{"compound": "HfTi2Si2", "space_group": "P4/mbm", "method": "MGGAC", "calculated band gap [eV]": 0.0}
{"compound": "monoclinic MgTiNb2O8", "space_group": "C2", "system": "neutral vacant Nb site (VNb) (4-fold site), relative to the pure elements, supercell of 24 atoms", "method": "hybrid DFT (HSE06)", "remark": "doubtful: it includes the strain energy of another functional's geometry", "formation enthalpy [eV]": 16.8}
{"compound": "trigonal NaNiO6I", "space_group": "P312", "system": "(11-20) surface plane, slab thickness = 7.4 Å", "method": "EV93", "net spin moment [μB/atom]": 0.1}
{"compound": "tetragonal SiS2", "space_group": "P42/nmc", "method": "r²SCAN+D3(BJ)", "c44 [GPa]": 12.08}
{"compound": "monoclinic Hf3CoGa3", "space_group": "C2/m", "method": "DFT-PBEsol", "calculated band gap [eV]": 0.0}
{"compound": "trigonal MgCdCuZn3O6", "space_group": "P3", "method": "DFT-PBEsol", "volume [Å³/atom]": 12}
{"compound": "tetragonal Ga5PAs4", "space_group": "I-4m2", "system": "(100) surface plane, slab thickness = 6.0 Å", "method": "hybrid DFT (HSE06)", "surface energy γ [J/m2]": 0.7}
{"compound": "K2NaSbCl6", "space_group": "R3", "system": "neutral Sb-on-Cl antisite (site 1 of 2), 30-atom cell, from the pure elements", "method": "PET-OMat-S (machine-learned potential)", "formation enthalpy [eV]": 3.5}
{"compound": "trigonal CoAl5", "space_group": "P-3m1", "system": "(10-10) surface plane, slab thickness = 12.1 Å", "method": "HISS", "D(E) averaged from about 0.2 eV below to about 0.2 eV above EF [states/eV per atom]": 0.305, "spin polarisation near the Fermi level [%]": -7.97, "highest spin magnetic moment among all atomic sites [Bohr magnetons]": 1.793}
{"compound": "monoclinic SrCaAg", "space_group": "C2/m", "method": "DFT (r2SCAN)", "volume [Å³/atom]": 35}
{"compound": "Hf6FeNi", "space_group": "Fmmm", "method": "PBEsol+DMFT", "calculated band gap [eV]": 0.0}
{"compound": "monoclinic Cs2Cd2SPo2", "space_group": "C2/m", "system": "neutral Cd on the Po site (CdPo), relative to the pure elements, supercell of 28 atoms", "method": "optB88-vdW", "remark": "doubtful: it includes the strain energy of another functional's geometry", "formation enthalpy [eV]": 2.1}
{"compound": "Ag4Cu5", "space_group": "Cm", "system": "Co substituting for Cu (site 2 of 5), 1 in 20", "method": "DFT (r2SCAN)", "unit-cell parameter a [Å]": 3.997, "b-axis length [Å]": 3.994, "c lattice constant [Å]": 16.00, "average distance from the impurity site to the 13 nearest atoms [Å]": 2.692, "change in cell volume per atom [%]": 0.124}
{"compound": "cubic PdAl", "space_group": "P213", "system": "As at the Al position (AsAl), site fraction 1/16", "method": "r²SCAN-L", "D(E) averaged from about 0.4 eV below to about 0.4 eV above EF [states/eV per atom]": 0.199}
{"compound": "monoclinic IrPtCo6Ni2", "space_group": "Pm", "method": "HSEsol", "volume [Å³/atom]": 12}
{"compound": "tetragonal Fr2SnI4", "space_group": "I4/mmm", "system": "(100) surface plane, slab thickness = 15.3 Å", "method": "MS0", "electron affinity (EA) [eV]": 3.4}